DFT results

[PBEsol ΔSCF on r2SCAN+rVV10 geometries] fluorinated monoclinic HfO2(-111), with 18.3 F per nm², Si atom (bonded to 2 H and 2 N) of intact adsorbed SiH2(NHtBu)2, coverage 0.76 per nm² (remark: not checked against measurements; the surface is metastable, as it has a lower form; a bond of the surface opens): core-level Si 2p3/2 binding-energy shift (relative to Si bonded to 2 H and 2 N in gaseous SiH2(NHtBu)2) = 0.54 eV
[PBEsol ΔSCF on r2SCAN+rVV10 geometries] clean Cu2O(111) slab, Si atom (in H8NSi3; bonded to 3 H and N) of reacted trisilylamine (split into H8NSi3 (on Cu and O) and H (on Cu)), coverage 0.81 per nm² (remark: not checked against measurements; another termination may be more stable; the surface is metastable, as it has a lower form; other products may be lower): core-level Si 2p3/2 binding-energy shift (relative to Si bonded to 3 H and N in gaseous SiH3(NSi2H6)) = -0.84 eV
[RPBE ΔSCF on r2SCAN+rVV10 geometries] bare (0001)-oriented cobalt surface, Si atom (bonded to 2 H and 2 I) of intact adsorbed SiH2I2, coverage 1.19 per nm² (remark: not checked against measurements; at best metastable, as a reacted form is lower): core-level Si 2p3/2 binding-energy shift (relative to Si bonded to 2 H and 2 I in gaseous SiH2I2, after adding the adsorbate-free surface's work function) = -2.46 eV
[RPBE ΔSCF on r2SCAN+rVV10 geometries] bare (110)-oriented tantalum surface, Si atom (in ClSi; bonded to Cl, and to 4 Ta of the surface) of reacted Si2Cl6 (split into ClSi (on Ta), 5 × Cl (on Ta) and Si (on Ta)), coverage 0.81 per nm² (remark: not checked against measurements; other products may be lower): core-level Si 2p3/2 binding-energy shift (relative to Si bonded to 3 Cl and Si in gaseous Si2Cl6, after adding the adsorbate-free surface's work function) = -5.30 eV
[PBEsol ΔSCF on r2SCAN+rVV10 geometries] Ru(0001), with a quarter layer of O in hcp hollows (2×2), Si atom (in CH3ClSi; bonded to C and Cl, and to O and Ru of the surface) of reacted SiMeCl3 (split into CH3ClSi (on O and Ru) and 2 × Cl (on Ru)), coverage 0.99 per nm² (remark: not checked against measurements; other products may be lower): core-level Si 2p3/2 binding-energy shift (relative to Si bonded to C and 3 Cl in gaseous SiMeCl3, after adding the adsorbate-free surface's work function) = -3.36 eV
[r2SCAN ΔSCF on r2SCAN+rVV10 geometries] p(2×2) asymmetric-dimer reconstruction of clean Si(100), Si atom (in Cl3Si; bonded to 3 Cl, and to Si of the surface) of the adsorbed product of the step SiCl3* → SiCl2* + Cl* (earlier: Si2Cl6 dissociates at its bond to SiCl3; SiCl3 = trichlorosilyl), coverage 0.85 per nm² (remark: not checked against measurements; the product may have lower forms): core-level Si 2p3/2 binding-energy shift (relative to Si bonded to 3 Cl and Si in gaseous Si2Cl6) = -1.81 eV, initial-state part of the Si 2p3/2 shift (relative to Si bonded to 3 Cl and Si in gaseous Si2Cl6) = -0.05 eV, final-state (screening) part of the Si 2p3/2 shift (relative to Si bonded to 3 Cl and Si in gaseous Si2Cl6) = -1.76 eV
[r2SCAN ΔSCF on r2SCAN+rVV10 geometries] clean TiN(100) slab, Si atom (in C4H12NSi; bonded to 2 H and N, and to N of the surface) of the adsorbed product of the step SiH2(NEt2)2 → SiH2(NEt2)* + NEt2*, coverage 0.86 per nm² (remark: not checked against measurements; the program warned about the relaxation's electronic state; the product may have lower forms; the hole is probably overscreened in this small cell): core-level Si 2p3/2 binding-energy shift (relative to Si bonded to 2 H and 2 N in gaseous SiH2(NEt2)2, after adding the adsorbate-free surface's work function) = -1.37 eV, final-state (screening) part of the Si 2p3/2 shift (relative to Si bonded to 2 H and 2 N in gaseous SiH2(NEt2)2, after adding the adsorbate-free surface's work function) = -2.38 eV
[r2SCAN ΔSCF on r2SCAN+rVV10 geometries] am-SiO2 with a surface OH concentration of 4.1 per nm², Si atom (in C2H7O2Si; bonded to 2 O and C, and to O of the surface) of the adsorbed product of the step O-SiMe(OMe)2* + H2O → O-SiMe(OH)(OMe)* + MeOH (earlier: SiMe(OMe)3 binds at O-H and loses OMe as MeOH), coverage 0.69 per nm² (remark: not checked against measurements; one small patch, and a learned potential made the glass; the surface is metastable, as it has a lower form; the product may have lower forms): core-level Si 2p3/2 binding-energy shift (relative to Si bonded to 3 O and C in gaseous SiMe(OMe)3) = 0.52 eV, initial-state part of the Si 2p3/2 shift (relative to Si bonded to 3 O and C in gaseous SiMe(OMe)3) = 1.05 eV, final-state (screening) part of the Si 2p3/2 shift (relative to Si bonded to 3 O and C in gaseous SiMe(OMe)3) = -0.53 eV
[r2SCAN ΔSCF on r2SCAN+rVV10 geometries] clean 4H-SiC(11-20) surface, Si atom (in C4H12NSi; bonded to 2 C and N, and to C of the surface) of reacted SiMe3(NMe2) (split into C4H12NSi (on C and Si) and CH3 (on Si)), coverage 0.93 per nm² (remark: not checked against measurements; other products may be lower): core-level Si 2p3/2 binding-energy shift (relative to Si bonded to N and 3 C in gaseous SiMe3(NMe2)) = 0.96 eV, initial-state part of the Si 2p3/2 shift (relative to Si bonded to N and 3 C in gaseous SiMe3(NMe2)) = 2.66 eV, final-state (screening) part of the Si 2p3/2 shift (relative to Si bonded to N and 3 C in gaseous SiMe3(NMe2)) = -1.70 eV
[PBEsol ΔSCF on r2SCAN+rVV10 geometries] clean (0001) surface of β-Si3N4, Si atom (in Cl4Si2; bonded to Cl and Si, and to 3 N of the surface) of reacted Si2Cl6 (split into Cl4Si2 (on N and Si) and 2 × Cl (on Si)), coverage 0.67 per nm² (remark: not checked against measurements; the surface is metastable, as it has a lower form; other products may be lower): core-level Si 2p3/2 binding-energy shift (relative to Si bonded to 3 Cl and Si in gaseous Si2Cl6) = -0.79 eV